First-principles data

the reaction Rh(hfac)(CO)2* → Rh(hfac)(CO)* + CO* on Rh(211) precovered with 1.1 hfac per nm², 1.78 nm² cell, hfac: hexafluoroacetylacetonate / harmonic transition-state theory on r²SCAN+rVV10//rev-vdW-DF2 (remark: the same calculation in rev-vdW-DF2 missed its lab check on clean surfaces' barriers; the slab's lower magnetic state isn't used; may be too fast, as any rise to the separated fragments isn't counted) / log10 of the forward rate constant in s⁻¹ at 200 °C: 11.8 / log10 of the forward rate constant in s⁻¹ at 300 °C: 12.0 / log10 of the forward rate constant in s⁻¹ at 400 °C: 12.2 / log10 of the reactive uptake coefficient at 300 °C, excluding site blocking by the layer: 0.0
dissociation of adsorbed AlCl3 into AlCl2* and Cl* on the Al/Ir-terminated (110) surface of IrAl at a Cl precoverage of 7.8 nm⁻², supercell area of 1.02 nm² / harmonic transition-state theory on optB88-vdW//rev-vdW-DF2 (remark: the same calculation in rev-vdW-DF2 missed its lab check on clean surfaces' barriers; an adsorbed state may be short-lived; it may split as it lands; the layer rearranges into a higher form than its reference, and a lower one may exist; only an estimate, as no saddle converged; may be too fast, as any rise to the separated fragments isn't counted; the reactant is unbound in this method, so this means little) / log10 of the forward rate constant in s⁻¹ at 200 °C: 8.0 / log10 of the forward rate constant in s⁻¹ at 300 °C: 8.8 / log10 of the forward rate constant in s⁻¹ at 400 °C: 9.4
elementary step *N2H4 → 2 *NH2 on Mo(110) in the presence of 1.1 preadsorbed C6H6 species per nm², supercell area of 1.75 nm² / harmonic transition-state theory on r²SCAN+rVV10//rev-vdW-DF2 (remark: the same calculation in rev-vdW-DF2 missed its lab check on clean surfaces' barriers) / log10 of the forward rate constant in s⁻¹ at 200 °C: 8.6 / log10 of the forward rate constant in s⁻¹ at 300 °C: 9.5 / log10 of the forward rate constant in s⁻¹ at 400 °C: 10.1 / log10 of the reverse reaction rate per site in s⁻¹ at unit coverages and 300 °C: -16.7
reaction Al(CH3)2(Cp)* → Al(CH3)(Cp)* + CH3* on Al-terminated NiAl(100) / harmonic transition-state theory on rev-vdW-DF2 (remark: this method missed its lab check on barriers; an adsorbate's ring lies on the surface, and has nearly left its metal) / log10 of the forward rate constant in s⁻¹ at 200 °C: 8.3 / log10 of the forward rate constant in s⁻¹ at 300 °C: 9.1 / log10 of the forward rate constant in s⁻¹ at 400 °C: 9.8 / log10 of the reverse reaction rate per site in s⁻¹ at unit coverages and 300 °C: 5.4
the reaction CHCCCHCHO* + O* → CHCCCHCO* + OH* on Ir(100) / harmonic transition-state theory on RPBE//rev-vdW-DF2 / lg(kf/s⁻¹) at 200 °C, site-normalised, unit coverages: 1.4 / lg(kf/s⁻¹) at 300 °C, site-normalised, unit coverages: 3.5 / lg(kf/s⁻¹) at 400 °C, site-normalised, unit coverages: 4.9
reaction AlI3* → AlI2* + I* on Al-terminated γ-TiAl(110) precovered with 17.5 F per nm², supercell area of 1.37 nm² / harmonic transition-state theory on RPBE//rev-vdW-DF2 (remark: the surface itself rearranges; the layer rearranges into a higher form than its reference, and a lower one may exist; it may split as it lands; the layer has a lower arrangement that the search missed; the layer rearranges into a lower form than its reference; the search may have missed a lower arrangement of the layer; may include a further rebuilding of the surface; the path may rise further; only an estimate, as no saddle converged; may be too fast, as any rise to the separated fragments isn't counted) / log10 of the forward rate constant in s⁻¹ at 200 °C: 5.3 / log10 of the forward rate constant in s⁻¹ at 300 °C: 6.5 / log10 of the forward rate constant in s⁻¹ at 400 °C: 7.3
reaction W(CH3)* → W* + CH3* on Si-terminated tetragonal WSi2(112) precovered with 14.5 Si per nm², supercell area of 1.24 nm² / harmonic transition-state theory on r²SCAN+rVV10//rev-vdW-DF2 (remark: the same calculation in rev-vdW-DF2 missed its lab check on clean surfaces' barriers; the surface itself rearranges; the search may have missed a lower arrangement of the layer) / log10 of the forward rate constant in s⁻¹ at 200 °C: 4.5 / log10 of the forward rate constant in s⁻¹ at 300 °C: 5.8 / log10 of the forward rate constant in s⁻¹ at 400 °C: 6.8
reaction RuCl4* + H* → RuCl3* + HCl* on the Al/Ru-terminated RuAl(110) surface / harmonic transition-state theory on r²SCAN+rVV10//rev-vdW-DF2 (remark: the same calculation in rev-vdW-DF2 missed its lab check on barriers; the energy of spin polarization is rev-vdW-DF2's; only an estimate, as no saddle converged; the slab's lower magnetic state isn't used) / lg(kf/s⁻¹) at 200 °C, site-normalised, unit coverages: -12.3 / lg(kf/s⁻¹) at 300 °C, site-normalised, unit coverages: -7.4 / lg(kf/s⁻¹) at 400 °C, site-normalised, unit coverages: -3.9 / log10 of the reverse reaction rate per site in s⁻¹ at unit coverages and 300 °C: 9.7
elementary step SiCl4* → SiCl3* + Cl* on the Co/Si-terminated CoSi(100) surface precovered by 0.6 iPr-dad nm⁻², 1.56 nm² cell, iPr-dad: 1,4-diisopropyl-1,4-diazabutadiene / harmonic transition-state theory on optB88-vdW//rev-vdW-DF2 (remark: the same calculation in rev-vdW-DF2 missed its lab check on clean surfaces' barriers; DFT didn't follow the whole path; may be too fast, as any rise to the separated fragments isn't counted) / log10 of the forward rate constant in s⁻¹ at 200 °C: 9.2 / log10 of the forward rate constant in s⁻¹ at 300 °C: 9.8 / log10 of the forward rate constant in s⁻¹ at 400 °C: 10.2
the reaction Pt(CH3)3(Cp)* → Pt(CH3)3* + (Cp)* on Si-terminated PtSi(011) (axes b < a < c) precovered with 2.5 H per nm², 1.58 nm² cell / harmonic transition-state theory on r²SCAN+rVV10//rev-vdW-DF2 (remark: the same calculation in rev-vdW-DF2 missed its lab check on clean surfaces' barriers; the path may rise further; only an estimate, as no saddle converged; may be too fast, as any rise to the separated fragments isn't counted) / log10 of the forward rate constant in s⁻¹ at 200 °C: 9.8 / log10 of the forward rate constant in s⁻¹ at 300 °C: 10.3 / log10 of the forward rate constant in s⁻¹ at 400 °C: 10.6
the reaction SiH2Cl* → SiH2* + Cl* on Sc/Si-terminated ScSi(010) (axes c < a < b) / harmonic transition-state theory on r²SCAN+rVV10//rev-vdW-DF2 (remark: the same calculation in rev-vdW-DF2 missed its lab check on barriers) / log10 of the forward rate constant in s⁻¹ at 200 °C: 12.3 / log10 of the forward rate constant in s⁻¹ at 300 °C: 12.4 / log10 of the forward rate constant in s⁻¹ at 400 °C: 12.4 / log10 of the reverse reaction rate per site in s⁻¹ at unit coverages and 300 °C: 1.2
reaction Zr(Cp)* → Zr* + (Cp)* on Al-terminated D023-ZrAl3(110) / harmonic transition-state theory on RPBE//rev-vdW-DF2 / log10 of the forward rate constant in s⁻¹ at 200 °C: -13.9 / log10 of the forward rate constant in s⁻¹ at 300 °C: -9.2 / log10 of the forward rate constant in s⁻¹ at 400 °C: -5.9 / log10 of the reverse reaction rate per site in s⁻¹ at unit coverages and 300 °C: 8.3